Task: estimate the Boltzmann equation in PET-MAD, on a structure that the potential relaxed and DFT didn't result for 3R delafossite YCuO$_{2}$ (temperature: 300, grain: 20).
Answer: mean phonon thermal conductivity κ$_{ph}$ at 300 K from the Peierls-Boltzmann equation with a learned interatomic potential 22.22 W/(m·K), κ$_{L}$ along the highest-κ$_{L}$ direction (BTE, MLIP, 300 K) 26.36 W/(m·K), Boltzmann-transport lattice thermal conductivity κ$_{l}$ along the poorest-conducting direction at 300 K from a machine-learned force field 20.15 W/(m·K), max/min LTC anisotropy at 300 K (MLIP-BTE) 1.31, MLIP-BTE average κ$_{lat}$ at 300 K with no isotope scattering 22.45 W/(m·K) and average phonon broadening relative to mode frequency at 300 K from the BTE with a machine-learning force field 1.6 %

Task: estimate the r2SCAN+rVV10 result for MoO$_{3}$·H$_{2}$O [Cmc2$_{1}$, No. 36].
Answer: mass per unit volume 3.77 g/cm3, formation energy ΔE$_{cp}$ relative to the most competing phases 0 meV atom⁻¹ and cohesion energy 4.81 eV per atom
Experimentally, H2MoO4 (phase not stated) has a density of 3.112 g/cm³.

Task: estimate the r2SCAN result for Ca$_{2}$OsSiI [R3m, No. 160] (wavelength: 633, thickness: 10).
Answer: smallest eigenvalue of the plasma frequency tensor 0.51 eV, width of the transparency window above the lowest plasmon 0.10 eV, R(633 nm) 44 %, quasi-static Q$_{LSPR}$ (−ε$_{1}$/ε$_{2}$) at 633 nm 0.00, L* value 67 and a* (+ red, − green) 5

Q: What does r2SCAN give for ScTaO4 [Pnc2]?
A: The electronic part of the relative permittivity (ε$_{el}$) is 4.73, the lowest optical phonon frequency ω$_{opt}$(Γ) is 138 cm^-1, the highest phonon frequency at Γ with the non-analytical term correction is 856 cm^-1 and the average frequency of the IR-active modes is 241 cm^-1.

Q: What does r2SCAN+rVV10 give for CsScGeCl$_{6}$ [F$\bar{4}$3m, No. 216]?
A: The formation enthalpy is -1.92 eV per atom.

Q: What does r2SCAN+rVV10 give for KGeSb [P63mc]?
A: The electron band mass is 0.23 m₀.

Task: estimate the r2SCAN result for BeInGaF4 [Pnma].
Answer: computed E$_{P}$ at the smallest direct gap 0.06 eV

Task: estimate the PBEsol result for Rh$_{3}$Pb$_{7}$ [Im$\bar{3}$m, No. 229].
Answer: average linear CTE at 300 K from full quasi-harmonic PBEsol calculations 17.1 ×10⁻⁶ K⁻¹ and degree of compensation of positive thermal expansion by NTE modes at T = 300 K, calculated with PBEsol 0.0 %

Q: What does r2SCAN give for ThHf(CN$_{2}$)N$_{2}$ [P3m1, No. 156]?
A: The mass per unit volume is 7.86 g/cm3, the formation energy ΔE$_{cp}$ relative to the most competing phases is 26 meV atom⁻¹ and the cohesion energy is 6.86 eV per atom.

Q: What does r2SCAN+rVV10 give for NaBeF$_{3}$ [R3, No. 146]?
A: The formation enthalpy is -3.29 eV per atom.

Q: What does a learned potential, quasi-harmonic to first order, on a structure that the potential relaxed and DFT didn't give for YBe4Al4P8 [P-3m1]?
A: The MLIP-predicted CLTE at T = 300 K, averaged over the three axes is 5.3 ×10⁻⁶ K⁻¹, the average coefficient of linear thermal expansion between 300 and 1000 K from a machine-learned interatomic potential is 6.8 ×10⁻⁶ K⁻¹, the Grüneisen γ (300 K, ML potential) is 0.76, the MLIP-predicted isochoric thermal pressure coefficient at 300 K is 1.43 MPa/K, the linear thermal expansion coefficient along the a axis at 300 K from a machine-learning potential is 4.9 ×10⁻⁶ K⁻¹ and the linear thermal expansivity parallel to b at T = 300 K (machine-learned force field) is 4.9 ×10⁻⁶ K⁻¹.

Q: What does r2SCAN give for K$_{2}$ZrAs$_{2}$O$_{6}$ [R$\bar{3}$m, No. 166]?
A: The computed direct band gap is 3.77 eV.

Q: What does self-consistent phonons (a learned potential corrected by r2SCAN, on DFT's structure as the potential relaxed it when warm) give for CuInSnS$_{4}$ [Imma, No. 74] (temperature: 300)?
A: The lowest static mode wavenumber in the superlattice at 300 K from SCPH using an r2SCAN-corrected machine-learned force field is 43 cm^-1, the lowest static phonon frequency among unit-cell-doubling modes at 300 K from SCPH using an r²SCAN-corrected interatomic potential is 43 cm^-1, the static-limit frequency of the softest q = 0 optical phonon at 300 K from SCPH with a machine-learned force field corrected to r²SCAN is 54 cm^-1, the static frequency of the lowest zone-center optical phonon, if polar, at 300 K (SCPH, r2SCAN-corrected potential) is 54 cm^-1, the anharmonicity score σ^A at 300 K from SCPH using an r2SCAN-corrected MLIP is 0.26 and the volume at 300 K from SCPH with an r2SCAN-corrected machine-learned potential is 21.04 Å3/atom.

Q: What does a learned potential, quasi-harmonic to first order, on a structure that the potential relaxed and DFT didn't give for Zr$_{11}$OsSb$_{4}$ [I422, No. 97]?
A: The axial thermal expansivity (1/c)(dc/dT) at 300 K from an ML potential is 10.4 ×10⁻⁶ K⁻¹.

Q: What does r2SCAN give for SrCo$_{2}$PtO$_{6}$ [Cmmm, No. 65]?
A: The maximum local magnetic moment is 0.46 Bohr magnetons, the J$_{s}$ is 0.18 T, the magnitude of the spin polarization at the Fermi level is 89 % and the energy advantage of parallel spin alignment over the best alternative arrangement is 24.2 meV per magnetic atom.

Q: What does optB86b-vdW give for PbHSeBr [C2/m, No. 12]?
A: The mass per unit volume is 5.98 g/cm3 and the formation energy ΔE$_{cp}$ relative to the most competing phases is 55 meV atom⁻¹.